DFT results

formula, symmetry, system, functional, remark, result
orthorhombic KNa2P, No. 59, "(100) facet, 19.6 Å film", DFT-r2SCAN, -, EA 2.76 eV
Li2RuBr6, P-31m, "sheet, 2 layers", r²SCAN+D3(BJ), "doubtful: the run may have ended in a false, metastable or unconverged electronic or spin state", electron work function 6.47 eV
monoclinic Sr2GaSbP, No. 11, "(010) facet, 6.6 Å film", r²SCAN+SOC, -, DOS within ~0.2 eV of E_F 0.371 states/eV per atom
trigonal HfMo3Se2Te6, No. 156, "point defect Bi_Te (site 5 of 6), 1 in 24", rev-vdW-DF2, -, DOS within ~0.4 eV of E_F 0.340 states/eV per atom
tetragonal BeCN2, No. 119, "point defect B_C, 1 in 9", DFT-HSE06, doubtful: it includes the strain energy of another functional's geometry, energy of substitution 1.32 eV
tetragonal CoMg2In2, No. 123, -, WC, doubtful: it includes the strain energy of another functional's geometry, energy relative to the composition-weighted average of CoIn4 and CoMg4 in their Pm-3m forms -75.70 meV per atom
rhombohedral ZnIn2GeO6, No. 146, "neutral point defect Cu_i, 40-atom cell, from the pure elements", DFT-r2SCAN, -, E_form 4.03 eV
monoclinic MgHg2STe2, No. 8, -, DFT-HSE06, -, calculated band gap E_g 0.62 eV
orthorhombic LaGe, No. 63, "(100) facet, 6.8 Å film", DFT-PBEsol, -, E_surf 1.34 J m⁻²
tetragonal BaGaAlS4, No. 125, -, PET-OMAD-S+D3(BJ) (machine-learned potential), -, E_f -1.45 eV atom⁻¹
hexagonal Ti4InSnC2, No. 187, "(11-20) facet, 6.2 Å film", DFT-r2SCAN, -, calculated band gap E_g 0.00 eV
monoclinic MgGaAlO4, No. 12, "neutral point defect Al_Mg, 42-atom cell", DFT-r2SCAN, -, mean outward relaxation of the nearest neighbours around the defect -0.053 Å; largest displacement of a host atom 0.139 Å